At the MACE-MPA-0 (machine-learned potential) level, Sc2AlN3 (#164) shows a volume of 11 Å³ per atom.
According to PBEsol, O3-NaRhO2 (remark: doubtful) has a hole mass (harmonic mean over directions) of 4.712 m_e.